First-principles data

RPBE on rescaled rev-vdW-DF2 geometries run on subsurface interstitial Si under the Al-terminated γ-TiAl(110) surface, indices of the four-atom cell, 1.5 Si atoms/nm², most stable site up to 2.15 Å deep (remark: the same calculation in rev-vdW-DF2 missed its lab check on pure metals; a whole plane shifted sideways, so it may depend on the slab's size; metastable, as a structure with a displaced host atom lies over 1 eV lower; reference state: metastable, as a structure with a displaced host atom lies lower) finished: energy relative to Si on the surface = 1.82 eV